| crystal | symmetry | system | functional | result |
|---|---|---|---|---|
| tetragonal Rh2LaSi2 | I4/mmm, #139 | - | DFT-r2SCAN | percent change of axes for 1 percent of volume (a) 0.20; percent change of axes for 1 percent of volume (c) 0.59 |
| triclinic CrGa2S4 | P-1, #2 | T = 600 K | r²SCAN+rVV10 | lattice thermal conductivity 4.2 W/(m K); isotopically pure lattice thermal conductivity 4.2 W/(m K); lattice thermal conductivity in 100 nm grains 3.1 W/(m K); lattice thermal diffusivity 2.1 mm²/s; isochoric heat capacity 2.00 MJ/(m³ K); heat capacity weighted anharmonic linewidth percent of frequency 3.1 |